Task: estimate the DFT (PBEsol) result for the Sr(Y) defect in CaCu5-type Ni₅Y (substitution level 1/6).
Answer: substitution energy E_sub 2.02 eV

Q: What does DFT (PBE) give for the Mo(Ti) defect (site 2 of 2) in CHfN₂Ti₂ in Imm2, #44 (substitution level 1/10) (remark: doubtful: it includes the strain energy of another functional's geometry)?
A: The substitution energy E_sub is 2.43 eV.

Q: What does PET-MAD-S 1.6 (machine-learned potential) give for the Cd(Hg) defect in BiCaHg in F-43m, #216 (substitution level 1/8)?
A: The substitution energy E_sub is 0.12 eV.

Q: What does DFT (r2SCAN) give for As substituting for Si in TiGeSi in F222 (1 in 12)?
A: The substitution energy E_sub is -0.18 eV.

Task: estimate the LAK result for the Cu(Zn) defect in B1 zinc(II) oxide (substitution level 1/16) (remark: doubtful: it includes the strain energy of another functional's geometry).
Answer: substitution energy E_sub 1.81 eV

Task: estimate the MACE-MPA-0 (machine-learned potential) result for the Sn(Al) defect (site 2 of 3) in Al₃As₅Ga₃Sb in P3m1, #156 (substitution level 1/12).
Answer: substitution energy E_sub 0.94 eV

Q: What does DFT (LDA) give for the Nb(Mo) defect in molybdenum dinitride in P6₃/mmc, #194 (substitution level 1/8) (remark: doubtful: it includes the strain energy of another functional's geometry)?
A: The substitution energy E_sub is -0.26 eV.

Q: What does PBE+D3(BJ) give for the As(Te) defect (site 2 of 4) in Sb₂SeTe₂ in P1, #1 (substitution level 1/12)?
A: The substitution energy E_sub is 0.57 eV.

Q: What does rVV10 give for the Bi(Sn) defect in SnTe₄Zr in P-3m1, #164 (substitution level 1/4)?
A: The substitution energy E_sub is 0.24 eV.

Task: estimate the DFT (r2SCAN) result for In substituting for Ga in GaAlPAs in Pmm2 (1 in 8).
Answer: substitution energy E_sub 0.30 eV

Task: estimate the vdW-DF-C09 result for the P(C) defect in C₂TaTi in R-3m, #166 (substitution level 1/14) (remark: doubtful: it includes the strain energy of another functional's geometry).
Answer: substitution energy E_sub 1.62 eV

Task: estimate the SevenNet-l3i5 (machine-learned potential) result for the Pb(Sn) defect in S₄SnSr₂ in Ama2, #40 (substitution level 1/4).
Answer: substitution energy E_sub 1.26 eV

Q: What does DFT (PBEsol) give for the N(O) defect (site 2 of 4) in calcium orthogermanate in P2₁/c, #14 (substitution level 1/16)?
A: The substitution energy E_sub is 5.31 eV.

Task: estimate the PET-OMAD-S (machine-learned potential) result for the Sn(Si) defect in FeNb₄Si in P4/mcc, #124 (substitution level 1/4).
Answer: substitution energy E_sub 1.99 eV

Task: estimate the MACE-MPA-0 (machine-learned potential) result for the I(Cl) defect (site 3 of 3) in Cl₆Cs₅Rb in P-3m1, #164 (substitution level 1/18).
Answer: substitution energy E_sub 0.91 eV

Q: What does rev-vdW-DF2 give for the F(O) defect (next to 4 Sn) in GeO₂Sn in P4/nmm, #129 (substitution level 1/16) (remark: doubtful)?
A: The substitution energy E_sub is 0.41 eV.